Computed values

According to PBE, Sn [Fm3̄m] has a length of lattice vector a of 4.821 Å, a ρ of 7.039 g cm⁻³, an average distance from each atom to its closest neighbor of 3.409 Å and a minimum nearest-neighbour distance of 3.409 Å. Measurements on Sn (A5, I41/amd) find a density of 7.3 g/cm³ (298 K).

According to r2SCAN, the (001) surface of HfTa2Ge6 [C222] (20.5 Å film) has an average distance from each atom to its closest neighbor of 2.670 Å, a z_max − z_min of the slab's atomic positions of 18.54 Å and a minimum nearest-neighbour distance of 2.580 Å.

At the r2SCAN+rVV10 level, ordered W₀.₇₅Mo₀.₂₅SeTe₀.₅S₀.₅ [Pm] (remark: doubtful: it includes the strain energy of another functional's geometry) shows a heat of formation of -0.57 eV/atom.

At the PBEsol level, a (001) slab of AlSc₂N₃ [I4/mmm] (13.0 Å film) shows an E_vac − E_CBM of 3.08 eV.

According to revPBE, a neutral Ti vacancy (site 1 of 2) in ZrTi3Si8 [Cm] (24-atom cell, from the pure elements) (remark: doubtful: it includes the strain energy of another functional's geometry) has a formation energy E_f of 3.29 eV.

According to revPBE, a (110) slab of InP (12.6 Å film) (remark: doubtful: it includes the strain energy of another functional's geometry) has a surface energy per unit area of 0.50 J/m2. In the lab, it shows a surface energy of 0.86 J/m² ((110) face, fracture surface energy).

According to HSE06@PBE, a (100) slab of In₂PBr [Pmn2₁] (8.3 Å film) has a valence band maximum below the vacuum level of 5.22 eV.

According to rigid-ion Morse (force field), a (112̄0) slab of FeLiO₂ [R3̄m] (8.4 Å film) has a surface energy per unit area of 3.22 J/m2.

According to LDA, MoTiS₄ [P6̄m2] has a mean density of states in a window of roughly ±0.4 eV centred on EF of 0.231 states/eV per atom.

At the PBEsol level, the (11-20) surface of In2NP [P3m1] (5.7 Å film) shows a valence band maximum below the vacuum level of 5.22 eV.

At the PBE level, a (0001) slab of In₂Pt₃ [P6₃/mmc] (20.6 Å film) (remark: doubtful: it includes the strain energy of another functional's geometry) shows a surface energy per unit area of 0.92 J/m2.

At the RPBE level, the (110) surface of Ni2MnIn [Fm-3m] (8.4 Å film) (remark: doubtful: it includes the strain energy of another functional's geometry) shows a surface energy per unit area of 1.21 J/m2.